isolated N⁰–Hf⁰ atom pair, lowest electronic state found, spin-unrestricted by scalar-relativistic r²SCAN -> expectation value of S² (0.5 Å apart) 3.76, expectation value of S² (0.6 Å apart) 3.75, expectation value of S² (0.7 Å apart) 3.75, expectation value of S² (0.8 Å apart) 3.75, expectation value of S² (0.9 Å apart) 1.13, expectation value of S² (1 Å apart) 0.75
isolated Sc⁰–Sr⁰ atom pair, lowest electronic state found, spin-unrestricted by scalar-relativistic r²SCAN -> expectation value of S² (2 Å apart) 3.79, expectation value of S² (2.2 Å apart) 3.78, expectation value of S² (2.4 Å apart) 3.84, expectation value of S² (2.6 Å apart) 1.89, expectation value of S² (2.8 Å apart) 1.92, expectation value of S² (3 Å apart) 1.94
an isolated pair of neutral Al and Tl atoms, lowest electronic state found, spin-unrestricted by scalar-relativistic r²SCAN -> expectation value of S² (0.25 Å apart) 0.00, expectation value of S² (0.3 Å apart) 0.00, expectation value of S² (0.35 Å apart) 0.00, expectation value of S² (0.4 Å apart) 0.00, expectation value of S² (0.45 Å apart) 0.00, expectation value of S² (0.5 Å apart) 0.00
an isolated pair of neutral Cr and Kr atoms, lowest electronic state found, spin-unrestricted by scalar-relativistic r²SCAN -> expectation value of S² (0.25 Å apart) 2.01, expectation value of S² (0.3 Å apart) 2.01, expectation value of S² (0.35 Å apart) 0.56, expectation value of S² (0.4 Å apart) 2.01, expectation value of S² (0.45 Å apart) 2.01, expectation value of S² (0.5 Å apart) 2.04
isolated Li⁰–Ba⁰ atom pair, lowest electronic state found, spin-unrestricted by scalar-relativistic r²SCAN -> expectation value of S² (2.4 Å apart) 3.75, expectation value of S² (2.6 Å apart) 1.09, expectation value of S² (2.8 Å apart) 1.08, expectation value of S² (3 Å apart) 1.09
isolated V⁰–Lu⁰ atom pair, lowest electronic state found, spin-unrestricted by scalar-relativistic r²SCAN -> expectation value of S² (1.3 Å apart) 1.00, expectation value of S² (1.4 Å apart) 1.00, expectation value of S² (1.5 Å apart) 1.00, expectation value of S² (1.6 Å apart) 1.00, expectation value of S² (1.8 Å apart) 2.05, expectation value of S² (2 Å apart) 6.23
an isolated pair of neutral Mn and Ni atoms, lowest electronic state found, spin-unrestricted by scalar-relativistic r²SCAN -> expectation value of S² (1.2 Å apart) 3.88, expectation value of S² (1.3 Å apart) 8.78, expectation value of S² (1.4 Å apart) 8.80, expectation value of S² (1.5 Å apart) 8.82, expectation value of S² (1.6 Å apart) 8.84, expectation value of S² (1.8 Å apart) 8.88
isolated Zr⁰–Rh⁰ atom pair, lowest electronic state found, spin-unrestricted by scalar-relativistic r²SCAN -> expectation value of S² (1.3 Å apart) 0.76, expectation value of S² (1.4 Å apart) 0.76, expectation value of S² (1.5 Å apart) 0.77, expectation value of S² (1.6 Å apart) 0.78, expectation value of S² (1.8 Å apart) 0.90, expectation value of S² (2 Å apart) 0.87
isolated Ti⁰–Xe⁰ atom pair, lowest electronic state found, spin-unrestricted by scalar-relativistic r²SCAN -> expectation value of S² (0.6 Å apart) 2.01, expectation value of S² (0.7 Å apart) 2.01, expectation value of S² (0.8 Å apart) 2.00, expectation value of S² (0.9 Å apart) 2.00, expectation value of S² (1 Å apart) 2.00, expectation value of S² (1.1 Å apart) 6.01
isolated Ga⁰–Kr⁰ atom pair, lowest electronic state found, spin-unrestricted by scalar-relativistic r²SCAN -> expectation value of S² (2 Å apart) 0.76, expectation value of S² (2.2 Å apart) 0.76, expectation value of S² (2.4 Å apart) 0.76, expectation value of S² (2.6 Å apart) 0.76, expectation value of S² (2.8 Å apart) 0.76, expectation value of S² (3 Å apart) 0.76
isolated Cr⁰–Pd⁰ atom pair, lowest electronic state found, spin-unrestricted by scalar-relativistic r²SCAN -> expectation value of S² (1.2 Å apart) 2.01, expectation value of S² (1.3 Å apart) 2.01, expectation value of S² (1.4 Å apart) 6.02, expectation value of S² (1.5 Å apart) 6.16, expectation value of S² (1.6 Å apart) 6.16, expectation value of S² (1.8 Å apart) 6.19
an isolated pair of neutral Cl and Mo atoms, lowest electronic state found, spin-unrestricted by scalar-relativistic r²SCAN -> expectation value of S² (0.6 Å apart) 3.75, expectation value of S² (0.7 Å apart) 0.75, expectation value of S² (0.8 Å apart) 3.76, expectation value of S² (0.9 Å apart) 3.76, expectation value of S² (1 Å apart) 0.76, expectation value of S² (1.1 Å apart) 0.76
isolated Fe⁰–Cd⁰ atom pair, lowest electronic state found, spin-unrestricted by scalar-relativistic r²SCAN -> expectation value of S² (0.7 Å apart) 0.00, expectation value of S² (0.8 Å apart) 0.00, expectation value of S² (0.9 Å apart) 0.00, expectation value of S² (1 Å apart) 6.01, expectation value of S² (1.1 Å apart) 6.01, expectation value of S² (1.2 Å apart) 6.01
isolated Se⁰–Lu⁰ atom pair, lowest electronic state found, spin-unrestricted by scalar-relativistic r²SCAN -> expectation value of S² (1.4 Å apart) 0.75, expectation value of S² (1.5 Å apart) 0.76, expectation value of S² (1.6 Å apart) 0.76, expectation value of S² (1.8 Å apart) 0.75, expectation value of S² (2 Å apart) 0.75, expectation value of S² (2.2 Å apart) 0.75
an isolated pair of neutral Kr and Lu atoms, lowest electronic state found, spin-unrestricted by scalar-relativistic r²SCAN -> expectation value of S² (0.35 Å apart) 0.75, expectation value of S² (0.4 Å apart) 0.76, expectation value of S² (0.45 Å apart) 0.75, expectation value of S² (0.5 Å apart) 0.75, expectation value of S² (0.6 Å apart) 0.75, expectation value of S² (0.7 Å apart) 0.75
an isolated pair of neutral Be and Se atoms, lowest electronic state found, spin-unrestricted by scalar-relativistic r²SCAN -> expectation value of S² (0.1 Å apart) 2.00, expectation value of S² (0.125 Å apart) 0.35, expectation value of S² (0.15 Å apart) 0.00, expectation value of S² (0.2 Å apart) 0.00, expectation value of S² (0.25 Å apart) 0.00, expectation value of S² (0.3 Å apart) 0.00
isolated He⁰–Co⁰ atom pair, lowest electronic state found, spin-unrestricted by scalar-relativistic r²SCAN -> expectation value of S² (0.25 Å apart) 0.75, expectation value of S² (0.3 Å apart) 0.75, expectation value of S² (0.35 Å apart) 0.75, expectation value of S² (0.4 Å apart) 0.75, expectation value of S² (0.45 Å apart) 0.75, expectation value of S² (0.5 Å apart) 0.75
an isolated pair of neutral Na and Si atoms, lowest electronic state found, spin-unrestricted by scalar-relativistic r²SCAN -> expectation value of S² (0.35 Å apart) 0.75, expectation value of S² (0.4 Å apart) 0.76, expectation value of S² (0.45 Å apart) 0.76, expectation value of S² (0.5 Å apart) 0.76, expectation value of S² (0.6 Å apart) 0.77, expectation value of S² (0.7 Å apart) 0.76
an isolated pair of neutral He and Lu atoms, lowest electronic state found, spin-unrestricted by scalar-relativistic r²SCAN -> expectation value of S² (0.8 Å apart) 0.79, expectation value of S² (0.9 Å apart) 0.80, expectation value of S² (1 Å apart) 0.81, expectation value of S² (1.1 Å apart) 0.82, expectation value of S² (1.2 Å apart) 0.84, expectation value of S² (1.3 Å apart) 0.85
isolated Na⁰–Mo⁰ atom pair, lowest electronic state found, spin-unrestricted by scalar-relativistic r²SCAN -> expectation value of S² (1.1 Å apart) 3.83, expectation value of S² (1.2 Å apart) 3.82, expectation value of S² (1.3 Å apart) 3.81, expectation value of S² (1.4 Å apart) 3.89, expectation value of S² (1.5 Å apart) 3.93, expectation value of S² (1.6 Å apart) 8.91
isolated Mg⁰–Sn⁰ atom pair, lowest electronic state found, spin-unrestricted by scalar-relativistic r²SCAN -> expectation value of S² (1.1 Å apart) 2.01, expectation value of S² (1.2 Å apart) 2.01, expectation value of S² (1.3 Å apart) 2.01, expectation value of S² (1.4 Å apart) 2.04, expectation value of S² (1.5 Å apart) 2.05, expectation value of S² (1.6 Å apart) 2.06
an isolated pair of neutral Tc and Sb atoms, lowest electronic state found, spin-unrestricted by scalar-relativistic r²SCAN -> expectation value of S² (1.4 Å apart) 0.23, expectation value of S² (1.5 Å apart) 2.02, expectation value of S² (1.6 Å apart) 2.02, expectation value of S² (1.8 Å apart) 2.05, expectation value of S² (2 Å apart) 2.19, expectation value of S² (2.2 Å apart) 6.24
isolated O⁰–Nb⁰ atom pair, lowest electronic state found, spin-unrestricted by scalar-relativistic r²SCAN -> expectation value of S² (1 Å apart) 3.75, expectation value of S² (1.1 Å apart) 3.76, expectation value of S² (1.2 Å apart) 3.76, expectation value of S² (1.3 Å apart) 3.76, expectation value of S² (1.4 Å apart) 3.76
isolated S⁰–Ga⁰ atom pair, lowest electronic state found, spin-unrestricted by scalar-relativistic r²SCAN -> expectation value of S² (1.1 Å apart) 0.75, expectation value of S² (1.2 Å apart) 0.75, expectation value of S² (1.3 Å apart) 0.75, expectation value of S² (1.4 Å apart) 0.75, expectation value of S² (1.5 Å apart) 0.75, expectation value of S² (1.6 Å apart) 0.76